Q: What does r²SCAN give for cleavage through a sheet of Sb on Al sites in the (111) plane of Al in Fm-3m (3.63 Sb per nm² or 1 per 4 primitive cells of the plane, neutral cell, cut between atomic planes 2.30 Å apart)?
A: The rigid-body separation energy E_sep at a crack opening of 0.25 Å is 0.097 J/m^2, the rigid-body separation energy E_sep at a crack opening of 0.45 Å is 0.270 J/m^2, the rigid-body separation energy E_sep at a crack opening of 0.65 Å is 0.451 J/m^2, the rigid-body separation energy E_sep at a crack opening of 0.9 Å is 0.648 J/m^2, the rigid-body separation energy E_sep at a crack opening of 1.4 Å is 0.938 J/m^2 and the rigid-body separation energy E_sep at a crack opening of 2.2 Å is 1.192 J/m^2.

Q: What does PBEsol give for cleavage through a sheet of interstitial H in the (0001) plane of Co in P63/mmc (6.37 H per nm² or 1 per 3 primitive cells of the plane, neutral cell, cut between atomic planes 1.98 Å apart)?
A: The rigid-body separation energy E_sep at a crack opening of 2.2 Å is 4.256 J/m^2 and the unrelaxed cleavage energy at full separation is 4.502 J/m^2.

Q: What does r²SCAN give for cleavage through a sheet of Ir on Cu sites in the (111) plane of Cu in Fm-3m (4.52 Ir per nm² or 1 per 4 primitive cells of the plane, neutral cell, cut between atomic planes 2.06 Å apart)?
A: The unrelaxed cleavage energy at full separation is 3.367 J/m^2.

Task: estimate the r²SCAN result for (11-20) cleavage of GaN in #186 (hexagonal wurtzite, split between atomic layers originally 1.59 Å apart, Ga and N in both surface layers).
Answer: rigid-body separation energy E_sep at a crack opening of 1.05 Å 3.178 J/m^2, rigid-body separation energy E_sep at a crack opening of 1.4 Å 3.870 J/m^2, rigid-body separation energy E_sep at a crack opening of 1.9 Å 4.383 J/m^2, rigid-body separation energy E_sep at a crack opening of 2.6 Å 4.667 J/m^2, rigid-body separation energy E_sep at a crack opening of 3.6 Å 4.782 J/m^2 and unrelaxed cleavage energy at full separation 4.809 J/m^2

Task: estimate the r²SCAN result for (100) cleavage of AlIr in #221 (complementary Al- and Ir-terminated surfaces, initial interplanar distance 1.50 Å at the cleavage plane).
Answer: rigid-body separation energy E_sep at a crack opening of 0.15 Å 0.184 J/m^2, rigid-body separation energy E_sep at a crack opening of 0.3 Å 0.587 J/m^2, rigid-body separation energy E_sep at a crack opening of 0.45 Å 1.108 J/m^2, rigid-body separation energy E_sep at a crack opening of 0.6 Å 1.661 J/m^2, rigid-body separation energy E_sep at a crack opening of 0.67 Å 1.921 J/m^2 and rigid-body separation energy E_sep at a crack opening of 0.8 Å 2.404 J/m^2

Q: What does r²SCAN give for decohesion at a (111) layer of nitrogen atoms substituting for silicon in Si in #227 (N coverage 1.95 atoms nm⁻² or 1 per 4 primitive 1×1 cells, no net cell charge, cleavage through a 2.36 Å interlayer gap)?
A: The rigid-body separation energy E_sep at a crack opening of 0.25 Å is 0.304 J/m^2, the rigid-body separation energy E_sep at a crack opening of 0.45 Å is 0.755 J/m^2, the rigid-body separation energy E_sep at a crack opening of 0.49 Å is 0.851 J/m^2, the rigid-body separation energy E_sep at a crack opening of 0.65 Å is 1.229 J/m^2, the rigid-body separation energy E_sep at a crack opening of 0.9 Å is 1.748 J/m^2 and the rigid-body separation energy E_sep at a crack opening of 1.4 Å is 2.485 J/m^2.

Q: What does r²SCAN give for (100) cleavage of Nb in #229 (interlayer spacing 1.65 Å at the cleavage plane)?
A: The rigid-body separation energy E_sep at a crack opening of 1.4 Å is 3.199 J/m^2, the rigid-body separation energy E_sep at a crack opening of 1.9 Å is 3.963 J/m^2, the rigid-body separation energy E_sep at a crack opening of 2.6 Å is 4.637 J/m^2, the rigid-body separation energy E_sep at a crack opening of 3.6 Å is 5.095 J/m^2 and the unrelaxed cleavage energy at full separation is 5.364 J/m^2.

Task: estimate the r²SCAN result for decohesion at a (0001) layer of magnesium atoms substituting for ruthenium in Ru in #194 (Mg coverage 3.95 atoms nm⁻² or 1 per 4 primitive 1×1 cells, no net cell charge, cleavage through a 2.13 Å interlayer gap).
Answer: rigid-body separation energy E_sep at a crack opening of 0.25 Å 0.410 J/m^2, rigid-body separation energy E_sep at a crack opening of 0.45 Å 1.041 J/m^2, rigid-body separation energy E_sep at a crack opening of 0.54 Å 1.349 J/m^2, rigid-body separation energy E_sep at a crack opening of 0.65 Å 1.724 J/m^2, rigid-body separation energy E_sep at a crack opening of 0.9 Å 2.525 J/m^2 and rigid-body separation energy E_sep at a crack opening of 1.4 Å 3.740 J/m^2

Q: What does r²SCAN give for (110) cleavage of GaSb in #216 (cleaved between atomic layers 2.17 Å apart, each surface terminated by both Ga and Sb)?
A: The rigid-body separation energy E_sep at a crack opening of 0.15 Å is 0.048 J/m^2, the rigid-body separation energy E_sep at a crack opening of 0.3 Å is 0.166 J/m^2, the rigid-body separation energy E_sep at a crack opening of 0.45 Å is 0.328 J/m^2, the rigid-body separation energy E_sep at a crack opening of 0.6 Å is 0.509 J/m^2, the rigid-body separation energy E_sep at a crack opening of 0.68 Å is 0.609 J/m^2 and the rigid-body separation energy E_sep at a crack opening of 0.8 Å is 0.757 J/m^2.

Task: estimate the PBEsol result for decohesion at a (110) layer of antimony atoms substituting for iron in Fe in #229 (Sb coverage 4.55 atoms nm⁻² or 1 per 4 primitive 1×1 cells, no net cell charge, cleavage through a 1.97 Å interlayer gap).
Answer: rigid-body separation energy E_sep at a crack opening of 0.25 Å 0.387 J/m^2, rigid-body separation energy E_sep at a crack opening of 0.45 Å 0.984 J/m^2, rigid-body separation energy E_sep at a crack opening of 0.51 Å 1.178 J/m^2, rigid-body separation energy E_sep at a crack opening of 0.65 Å 1.629 J/m^2, rigid-body separation energy E_sep at a crack opening of 0.9 Å 2.361 J/m^2 and rigid-body separation energy E_sep at a crack opening of 1.4 Å 3.409 J/m^2

Q: What does r²SCAN give for decohesion at a (10-10) layer of gallium atoms substituting for aluminum in AlN in #186 (wurtzite, 1.62 Ga atoms/nm² (1 per 4 primitive surface cells), charge-neutral supercell, cleaved across an interlayer spacing of 1.79 Å, both faces terminated by Al and N)?
A: The rigid-body separation energy E_sep at a crack opening of 0.25 Å is 0.574 J/m^2, the rigid-body separation energy E_sep at a crack opening of 0.45 Å is 1.413 J/m^2, the rigid-body separation energy E_sep at a crack opening of 0.65 Å is 2.279 J/m^2, the rigid-body separation energy E_sep at a crack opening of 0.9 Å is 3.236 J/m^2, the rigid-body separation energy E_sep at a crack opening of 1.4 Å is 4.559 J/m^2 and the rigid-body separation energy E_sep at a crack opening of 2.2 Å is 5.471 J/m^2.

Task: estimate the r²SCAN result for (111) cleavage of BaF₂ in #225 (fluorite structure, cleaved between atomic layers 1.79 Å apart, both surfaces F-terminated).
Answer: rigid-body separation energy E_sep at a crack opening of 1.4 Å 0.589 J/m^2, rigid-body separation energy E_sep at a crack opening of 1.9 Å 0.662 J/m^2, rigid-body separation energy E_sep at a crack opening of 2.6 Å 0.702 J/m^2, rigid-body separation energy E_sep at a crack opening of 3.6 Å 0.716 J/m^2 and unrelaxed cleavage energy at full separation 0.719 J/m^2